Sn2Ge2SSe3 (space group Cmmm) by PET-OMat-S (machine-learned potential) (remark: without LO-TO splitting) → highest optical phonon frequency at Γ 185 cm^-1
Ca1 Cd1 Ga3 (space group I-4m2) by PET-MAD-S 1.6 (machine-learned potential) (remark: without LO-TO splitting) → highest optical phonon frequency at Γ 246 cm^-1
Co2NiSn (space group P4/mmm) by GAM (remark: doubtful; without LO-TO splitting) → highest optical phonon frequency at Γ 271 cm^-1
ZnVO3 (space group R-3) by PET-OMat-S (machine-learned potential) (remark: without LO-TO splitting) → highest optical phonon frequency at Γ 782 cm^-1
GdRhGa (space group P-62m) by MACE-MPA-0 (machine-learned potential) (remark: without LO-TO splitting) → highest optical phonon frequency at Γ 172 cm^-1
O12 Sc6 U1 (space group R-3) by GGA-PBEsol (remark: without LO-TO splitting) → highest optical phonon frequency at Γ 749 cm^-1
As2 Cs4 K1 Rb1 (space group P-6m2) by PET-MAD-S 1.6 (machine-learned potential) (remark: without LO-TO splitting) → highest optical phonon frequency at Γ 111 cm^-1
V3 Zn2 (space group I4/mmm) by PET-MAD-S 1.6 (machine-learned potential) (remark: without LO-TO splitting) → highest optical phonon frequency at Γ 276 cm^-1
Mg1 Pb3 Se4 (space group I4/mmm) by MACE-MPA-0 (machine-learned potential) (remark: without LO-TO splitting) → highest optical phonon frequency at Γ 200 cm^-1
Nb1 Ti3 Zn8 (space group P3m1) by PET-OMat-S (machine-learned potential) (remark: without LO-TO splitting) → highest optical phonon frequency at Γ 304 cm^-1
Cs1 K1 Na1 Sb1 (space group P-3m1) by GGA-PBEsol (remark: without LO-TO splitting) → highest optical phonon frequency at Γ 153 cm^-1
Al2 C2 Mo1 Nb3 (space group P3m1) by PET-OMat-S (machine-learned potential) (remark: without LO-TO splitting) → highest optical phonon frequency at Γ 630 cm^-1
Br3 Na2 Tl1 (space group Immm) by PET-OMat-S (machine-learned potential) (remark: without LO-TO splitting) → highest optical phonon frequency at Γ 144 cm^-1
C8H7Cl4N2O2 (space group P21/m), pressure: 3 GPa by rVV10 (remark: without LO-TO splitting) → highest optical phonon frequency at Γ 3425 cm^-1
RbCO (space group I4/mmm) by MACE-MPA-0 (machine-learned potential) (remark: without LO-TO splitting) → highest optical phonon frequency at Γ 1909 cm^-1
Bi1 Ca5 O2 P1 (space group Cm) by MACE-MPA-0 (machine-learned potential) (remark: without LO-TO splitting) → highest optical phonon frequency at Γ 342 cm^-1